First-principles data

PBEsol+DMFT predicts that a (001)-oriented surface of Mn₂VS₄ (C2/m, #12) (10.4 Å thick layer) has a long-time d-shell moment in the paramagnet (maximum over sites) of 3.253 μB and a maximum short-time (τ = 0) d-shell moment of 3.483 μB.
PBEsol+DMFT gives ZrIrCo4 (F-43m) a long-time d-shell moment in the paramagnet (maximum over sites) of 0.665 μB and a maximum short-time (τ = 0) d-shell moment of 1.561 μB.
PBEsol+DMFT predicts that FeGa₄Al (I4/mcm, #140) has a long-time d-shell moment in the paramagnet (maximum over sites) of 0.491 μB and a maximum short-time (τ = 0) d-shell moment of 1.723 μB.
PBEsol+DMFT predicts that the (110) surface of IrCoPtAl (P4mm) (7.8 Å film) has a long-time d-shell moment in the paramagnet (maximum over sites) of 1.782 μB, a maximum short-time (τ = 0) d-shell moment of 1.960 μB and a quasiparticle mass renormalisation of 4.383.
PBEsol+DMFT gives a neutral vacancy on the F sublattice in NaSrRhF₆ (P312, #149) (supercell of 27 atoms) a long-time d-shell moment in the paramagnet (maximum over sites) of 0.933 μB and a maximum short-time (τ = 0) d-shell moment of 1.096 μB.
PBEsol+DMFT gives a W substitutional on Mo in D019 MoCo₃ (1/6 substitution) a long-time d-shell moment in the paramagnet (maximum over sites) of 0.257 μB and a maximum short-time (τ = 0) d-shell moment of 1.772 μB.
PBEsol+DMFT gives the (010) surface of SrCuMnSe3 (P21/m) (7.8 Å film) a long-time d-shell moment in the paramagnet (maximum over sites) of 3.790 μB and a maximum short-time (τ = 0) d-shell moment of 3.927 μB.
PBEsol+DMFT gives Rb₂Cu₂Mn₂Te₃S (C2, #5) (remark: not the ground state) a long-time d-shell moment in the paramagnet (maximum over sites) of 4.748 μB and a maximum short-time (τ = 0) d-shell moment of 4.775 μB.